| Compound | Symmetry | System | Functional | Remark | Result |
|---|---|---|---|---|---|
| TiB2 | P6/mmm, No. 191 | Cl interstitial migration | r2SCAN+rVV10 on rescaled r2SCAN geometries | not checked against measurements; the barrier for three-dimensional diffusion is at rougher settings; one hop wasn't confirmed by a DFT saddle, so a barrier may be higher | migration energy for three-dimensional diffusion excluding zero-point energy 2.20 eV; migration energy Em for three-dimensional diffusion including r2SCAN ZPE 2.18 eV |
| TaN | P-6m2, No. 187 | Ar interstitial migration, resting state: Ar_N + kicked-out N | r2SCAN meta-GGA | not checked against measurements; the small cell strains the interstitial, raising its energy; a lower, broken-up form of the interstitial isn't counted; the small cell strains the saddle, raising its energy; a lower path may have been missed; reaching this path from the most stable site may cost more | migration energy for three-dimensional diffusion excluding zero-point energy 3.26 eV; Em (3D diffusion, with ZPE) 3.24 eV |
| NbAl3 | I4/mmm | P migration by the interstitial mechanism | r2SCAN+rVV10 on rescaled r2SCAN geometries | not checked against measurements | migration energy for three-dimensional diffusion excluding zero-point energy 0.87 eV; migration energy Em for three-dimensional diffusion including r2SCAN ZPE 0.85 eV |
| RuAl | Pm-3m | Br migration by the interstitial mechanism | r2SCAN+rVV10 on rescaled r2SCAN geometries | not checked against measurements; the small cell strains the interstitial, raising its energy; the small cell strains the saddle, raising its energy | migration energy for three-dimensional diffusion excluding zero-point energy 0.85 eV; migration energy Em for three-dimensional diffusion including r2SCAN ZPE 0.83 eV |
| Ta2C | P-3m1 | O migration by the interstitial mechanism | PBEsol on rescaled r2SCAN geometries | not checked against measurements | migration energy for three-dimensional diffusion excluding zero-point energy 4.48 eV; migration energy Em for three-dimensional diffusion including r2SCAN ZPE 4.46 eV |